DFT results

* product complex of the gas-phase ligand exchange TaF5 + Al(N(CH3)2)3 → Ta(N(CH3)2)F4 + Al(N(CH3)2)2F, spin singlet: PW6B95-D3(BJ)//ωB97X-D3(BJ) (remark: not checked against measurements) enthalpy at 298 K relative to the separated reactants -246.0 kJ/mol
* reactant complex of the gas-phase abstraction Ir(acac)(cod) + H → Ir(CH3C(O)CHC(CH2)O)(cod) + H2, doublet; acac: acetylacetonate, cod: 1,5-cyclooctadiene: PW6B95-D3(BJ)//ωB97X-D3(BJ) (remark: not checked against measurements) enthalpy at 298 K relative to the separated reactants -121.3 kJ/mol